Simulation summary

ZrSi2 [Cmcm, No. 63], substrate-free layer, 1.19 nm thick, parallel to the (110) plane, atomic layers: 20, termination: Si on both faces, as-cut spacing to next Si layer: 0.37 Å, temperature: 300 K, transport direction: [001]
functional: PBEsol + non-self-consistent spin-orbit coupling on rescaled r2SCAN geometries
remark: not checked against measurements
ballistic conductance normalised to width: 3.81 G₀/nm
ballistic conductance per unit area: 0.249 ×10¹⁵ S/m²
(G_bal/A)/(G_bal/A)_bulk: 0.661
fraction of bulk conductivity at the same constant scattering time: 0.356

amorphous In-Ga-Zn oxide (In:Ga:Zn = 1:3:2), Ga atom (bonded to 4 O; 3.78 Å from the defect) at interstitial H (charge -1; as H on metal; nearest metals Zn at 1.6 Å, Ga at 1.9 Å, Ga at 2.7 Å, Zn at 2.7 Å and Zn at 3.6 Å)
functional: HSE06 on r2SCAN geometries
remark: such values missed their lab check; a learned potential made the glass; usually not the lowest form at this charge
C_Q(⁷¹Ga): 6.9 MHz

2H-MoSe2, molybdenum-site manganese (MnMo)
functional: HSE06
remark: this method missed its lab check on levels
zero-phonon transition energy for hole capture by the q = -1 defect: 0.79 eV
reorganization energy for hole capture by the q = -1 defect: 0.06 eV
peak photon energy emitted if hole capture by the -1 charge state is radiative: 0.73 eV
PL band width W(300 K) for hole capture by the -1 state: 0.13 eV

a Si vacancy near the interface of SiO2 on relaxed Si0.5Ge0.5(001), 4.9 Å into the Si0.5Ge0.5 from interface 2, at a site bonded to 2 Ge + 2 Si
functional: TASK
remark: one site in one model; the defect moves or rebonds away from this site; its rebonding leaves an atom further out short of a bond; the same calculation in HSE06 missed its lab check
Et − Ev (0/-2), Si0.5Ge0.5: 0.09 eV

alpha-quartz GeO2 [P3121, No. 152], hydrogen–vacancy complex (H_i–V_O), charge -1, C2 symmetry, atom: the defect's H, with 1 O as neighbours
functional: r2SCAN
remark: the structure may be metastable in r2SCAN
on-site IFC along the stiffest principal axis (rest of the lattice fixed): 47.4 eV/Å²
on-site force constant along the intermediate principal axis (all other atoms fixed): 4.20 eV/Å²
lowest eigenvalue of the single-atom Hessian (all other atoms frozen): 0.60 eV/Å²
EZP(H) − EZP(D) in the harmonic approximation: 89 meV

MgZnO2 (Pmc21) with Ta on 6.25% of the Zn sites (1.3×10²¹ cm⁻³), ordered alloy, periodic array of neutral dopants, at the undoped r2SCAN lattice, site symmetry m, no spin-orbit coupling
functional: HSE06 on r2SCAN geometries
remark: not checked against measurements
computed intrinsic band gap of the host material: 3.844 eV

zincblende SiGe [F-43m, No. 216], vacancy–phosphorus complex (VSi–PSi), ordered-alloy cell, N↑ − N↓ equivalent to 1 μB with defect charge -2 and 0 μB with defect charge -3
functional: DD-r2SCAN
remark: the same atoms are lower as another defect; such barriers missed their lab check, and real ones can be far lower
classical barrier to electron trapping by the defect in charge state -2, from configuration-coordinate curves: 0.02 eV
Marcus-theory energy barrier to electron capture, initial charge -2: 0.01 eV
Marcus activation energy for hole capture by the defect in charge state -3: 1.73 eV

an adatom of Cr on free-standing monolayer InSe
functional: r2SCAN+rVV10+SOC
remark: such values missed their lab check
(0/−1) CTL above the VBM: 2.26 eV
(0/−1) CTL below the CBM: -0.21 eV
Fermi-level position of the 0/-1 charge-state transition, with the vacuum level as zero: -3.98 eV

Y2O3(111) (bixbyite, clean surface), F atom (in F5Mo; bonded to Mo, and to Y of the surface) of reacted MoF6 (split into F5Mo (on O and Y) and F (on Y)), adsorbate coverage of 0.52 per nm²
functional: r2SCAN ΔSCF on r2SCAN+rVV10 geometries
remark: not checked against measurements; other products may be lower
initial-state contribution to the F 1s core-level shift relative to F bonded to Mo in gas-phase MoF6: -1.70 eV

aqueous Ge-O scission with H2O2 as the etching species (no O-O cleavage, Ge(OH)-OGeOH cluster for GeO), 3 additional explicit water molecules, 1 M etchant, associative mechanism
functional: ωB97M-V/SMD//B3LYP-D4
remark: this method missed its lab check; no saddle was found, so a constrained structure stands in for it
ΔE‡_el (separated reactants → TS1, Ge-O bond formation): -26.0 kJ mol⁻¹
electronic energy of the third transition state relative to the separated reactants (Ge-O forms and Ge-O breaks): -28.3 kJ/mol

alpha-Ge, nitrogen–boron complex (NGe–BGe), overall spin moment 2 μB when the defect charge is -2, 1 μB when it is -3
functional: HISS
remark: one charge is never the lowest (negative U); the spin is unsure; it has rearranged away from the named sites; the pair isn't bound at some charges; such values missed their lab check
relaxation energy in charge state -2, from the equilibrium geometry of charge state -3: 0.22 eV
Huang-Rhys parameter for charge state -2, from the relaxed geometry of charge state -3: 12
effective mode energy in charge state -2, one-dimensional -2/-3 configuration coordinate: 18 meV
relaxation energy in charge state -3, from the equilibrium geometry of charge state -2: 0.14 eV
Huang-Rhys parameter for charge state -3, from the relaxed geometry of charge state -2: 9.5
effective mode energy in charge state -3, one-dimensional -2/-3 configuration coordinate: 14 meV

(001)-oriented anatase TiO2 after surface hydroxylation (4.7 × 10¹⁴ terminal OH groups/cm²), C atom (bonded to H, O and C) of intact adsorbed MeCHO, adsorbate coverage of 0.78 per nm²
functional: HSE06 ΔSCF on r2SCAN+rVV10 geometries
remark: the real surface's full reconstruction is left out; at best metastable, as a reacted form is lower; less sure, as electrons probably drifted into a level that the hole pulls down
C 1s binding energy (referenced to the vacuum level of the adsorbate-free surface, calibrated to one measured line): 293.74 eV

an extra Ag atom in amorphous SiOₓ with x = 1.5, mean over cells' lowest sites
functional: r2SCAN
remark: not checked against measurements; the glass is a bond-switching model; charge or spin leaves the guest in some cells
(+1/0) CTL above the VBM: 1.42 eV
(0/−1) CTL above the VBM: 2.17 eV

La2Hf2O7 (amorphous), reaction Hf-O + H2O → Hf-OH + H-O of one molecule with one Hf-O bond, at one 2.27 Å bond picked as typical, with the attacked Hf bonded to 6 O, and the leaving O to 2 Hf and 2 La at angles of 90°, 97° and 171° to the bond, before the molecule comes
functional: r2SCAN+rVV10
remark: a learned potential made the glass
Bader effective charge of the Hf being attacked: 2.55 e
QTAIM charge of the leaving O atom: -1.36 e

amorphous SiO2 structure of typical density obtained via bond-switching moves, reaction Si-O + HCl → Si-Cl + H-O of one molecule with one Si-O bond, mean of representative bonds, n = 3
functional: r2SCAN on r2SCAN+rVV10 geometries
remark: the same calculation in r2SCAN+rVV10 missed its lab check on reaction energies; the glass is a bond-switching model; at some sites the attacked bond doesn't fully break
ΔrE relative to the infinitely separated molecule and glass, negative if exoergic: 1.44 eV

fluorite CeO2, cerium-site titanium (TiCe)
functional: HSE06
remark: this charge state isn't settled
d_min(Ti–O), q = +4: 1.89 Å
displacement of Ti from the lattice site in charge state +4: 0.75 Å